## cubic MgPdRhZn in F-43m, (110)-oriented surface, 8.6 Å slab
r²SCAN+SOC results
surface energy: 1.57 J/m2